DFT results

When one P atom captured by the Ti monovacancy in TiSi (titanium monosilicide) (space group Pnma) (2 Si and 6 Ti around P, a single Si shifted from its regular site to one normally occupied by Ti, counting the energy to form the vacancy, P2 gas as the P source, removed Ti placed in a pure Ti reservoir) is calculated with r²SCAN+rVV10 on rescaled r²SCAN geometries (remark: not checked against measurements), the solution energy E_sol excluding zero-point energy is 2.52 eV and the zero-point-corrected dissolution energy (zero-point term from r²SCAN) is 2.55 eV.
When an ordered monolayer of the carboxylic acid C12H25NO2 (R-COOH → RCOO* + H*, R = 11-aminoundecyl, H* on a surface anion) on bare α-Al2O3(0001) is calculated with optB88-vdW on rev-vdW-DF2 geometries (remark: this kind of calculation missed its lab check), the energetically most favorable coverage on a per-molecule basis (out of 2.56, 3.41 and 5.11) is 3.41 molecules/nm².
We ran r²SCAN+rVV10 on a slab model of the antipolar orthorhombic Pbca HfO2 (201) surface (free-standing, 8 cation layers) (3 adsorbed H2O per face per 74 Å² surface unit cell, indices based on a 10.0 × 5.2 × 5.0 Å unit cell) (remark: not checked against measurements; sensitive to the arrangement of H) and found that its distance between cation planes 7 and 8, counting from the side with the higher vacuum potential is 1.661 angstrom.
We ran r2SCAN on V-doped 4H-SiC (P6₃mc, 1.3×10²¹ cm⁻³, 2.78% of C sites substituted) (neutral periodic dopants at a hexagonal site (4 Si neighbours), undoped r2SCAN lattice, m site symmetry, no spin-orbit) (remark: not checked against measurements) and found that its computed energy gap of the pure host crystal is 2.605 eV.
When the reaction Al(CH3)2Cl2* + RuCl3* → Ru(CH3)Cl3* + Al(CH3)Cl2* on the Al/Ru-terminated RuAl(110) surface is calculated with harmonic transition-state theory on r²SCAN+rVV10//rev-vdW-DF2 (remark: the same calculation in rev-vdW-DF2 missed its lab check on barriers; a bond is so stretched that an adsorbate may be little more than its pieces; close to its periodic image, so may depend on the cell's size; only an estimate, as no saddle converged; the slab's lower magnetic state isn't used), the log10 of the forward rate constant in site⁻¹ s⁻¹ at 200 °C and unit coverages is 11.4, the log10 of the forward rate constant in site⁻¹ s⁻¹ at 300 °C and unit coverages is 11.4 and the log10 of the forward rate constant in site⁻¹ s⁻¹ at 400 °C and unit coverages is 11.4.
When the reaction Mo* + 2 CO(g) → Mo(CO)2(g) at the added Mo atom (originally bonded to 4 Mo) on Mo(110) slab with an adatom (1.75 nm² surface cell) is calculated with r²SCAN+rVV10 (remark: not checked against measurements), the ΔE_rxn per atom removed (overall reaction) is 2.21 eV.
We ran rev-vdW-DF2 on HCOOH adsorbed on Ru(10-15) precovered with 8.9 CO per nm² (1.35 nm² cell) (remark: the layer rearranges into a higher form than its reference, and a lower one may exist; the search may have missed a lower arrangement of the layer) and found that its d_min(O–Ru), adsorbate O to surface Ru is 2.18 angstrom, its longest oxygen-carbon bond length in the adsorbate is 1.30 angstrom, its C-H bond length of the adsorbed species is 1.10 angstrom and its O-H bond length of the adsorbed species is 1.00 angstrom.
We ran HSE06+D3(BJ)//r²SCAN+rVV10 on a single Ru adatom on 4H-SiC(0001), with one H on each top Si atom (including any reaction with the surface) (remark: the same calculation in r2SCAN+rVV10 missed its lab check; it reacts with the surface, and a lower structure may well be missing) and found that its −E_ads, relative to the free atom (positive for stable adsorption) is 3.30 eV.
When Si–N bond scission by N(CH3)4⁺/OH⁻ in water for the Si(NHSiH3)(NH2)2-NH2 cluster model of silicon nitride (associative reaction path, 1 M etchant as a preformed complex, 3 added explicit waters) is calculated with PBE0-D3(BJ)/SMD//B3LYP-D4 (remark: this method missed its lab check; the change with temperature is unreliable; ωB97M-V's Si-N barriers are far below those from measured etch rates), the log₁₀(k_TST/s⁻¹) per bond (80 °C, [preassociated etchant] = 1 M) is 1.2.
We ran PBEsol on the band of the Si-O stretch of OH bonded to Si (one mode per cell) at the reacting site after the step O-H* + SiMe3Cl → O-SiMe2Cl* + CH4 on a-SiO2 (4.1 OH/nm²) (cell area 1.5 nm²) (remark: not checked against measurements; one small patch, and a learned potential made the glass; the product may have lower forms; less sure, as it couples to atoms that were held; rough, from few k-points) and found that its IR intensity per cell summed over both in-plane directions is 310 km/mol.
We ran r²SCAN with semicore states on an O atom (bonded to 2 Ga and 1 Zn at 1.82 to 2.00 Å) in a-Ga-Zn-O (cation ratio Ga:Zn = 2:1) (defect-free quenched configuration #3) (remark: such values missed their lab check; a learned potential made the glass) and found that its ¹⁷O C_Q is 5.93 MHz.
We ran dielectric-dependent range-separated hybrid r²SCAN on Cr adatom on a freestanding 1T-phase PtSe2 monolayer and found that its highest thermodynamically stable charge state is 1 e and its q_min (stable charge states) is -1 e.